DFT results

Within r2SCAN+rVV10, the reaction Si-N + HF → Si-F + H-N of one molecule with one Si-N bond in non-crystalline SiCN hydrogenated to 39 at.% H (cell formula Si36N22C28H54) (at one 1.72 Å bond picked as typical, with the attacked Si bonded to 3 N and 1 C, and the leaving N to 1 H and 2 Si at angles of 118° and 128° to the bond, with the molecule beside it, before it reacts) (remark: the glass is a bond-switching model) is found to have a Bader charge of the attacked Si of 3.05 e, a Bader charge of the leaving N of -1.97 e, a Bader charge of the molecule's F of -0.79 e and a Bader charge of the transferred H of 0.72 e.
The reaction Si-O + HBr → Si-Br + H-O of one molecule with one Si-O bond in organosilica glass (SiCOH) with Si:CH3 = 3:2 (model composition Si27C18O45H54) (at one 1.62 Å bond picked as typical, with the attacked Si bonded to 3 O and 1 C, and the leaving O to 2 Si at an angle of 150° to the bond, before the molecule comes) was studied in r2SCAN+rVV10 (remark: the glass is a bond-switching model), where its Bader charge of the attacked Si equals 3.16 e and its Bader charge of the leaving O equals -1.64 e.